DFT results

| Compound | System | Functional | Result |
|---|---|---|---|
| aqueous [MnCl(OH)(H2O)4]⁺ | octahedral, quintet | ωB97M-V/SMD//B3LYP-D4 with no outer waters | intrinsic atomic orbital charge on Mn 1.63 e; intrinsic atomic orbital charge on the Cl ligand -0.64 e; intrinsic atomic orbital charge on the hydroxide ligand -0.48 e; mean intrinsic atomic orbital charge per water ligand 0.12 e; intrinsic atomic orbital charge on the most positive H 0.439 e; spin population on Mn 3.89 |
| [MnCl3(H2O)2]⁻(aq) | trigonal bipyramidal, sextet | ωB97M-V/SMD//B3LYP-D4 with no outer waters | intrinsic atomic orbital charge on Mn 1.31 e; mean intrinsic atomic orbital charge per Cl ligand -0.81 e; mean intrinsic atomic orbital charge per water ligand 0.05 e; intrinsic atomic orbital charge on the most positive H 0.421 e; spin population on Mn 4.76 |
| [Mn(HO2)3(H2O)3]⁻(aq) | distorted octahedral, sextet, ligand bound by 2 O and 1 OH, protonated at O ×2 and coordinated O; ligand, in any protonation state: peroxide | ωB97M-V/SMD//B3LYP-D4 with no outer waters | intrinsic atomic orbital charge on Mn 1.41 e; mean intrinsic atomic orbital charge per HO2 ligand -0.78 e; mean intrinsic atomic orbital charge per water ligand -0.02 e; intrinsic atomic orbital charge on the most positive H 0.418 e; spin population on Mn 4.76 |